Computed values

YPt2 on GaN(000-1); r2SCAN; interface energy: 1.43 J/m²
Au3Zn/AlGaN2(000-1) interface; r2SCAN; interface energy: 1.36 J/m²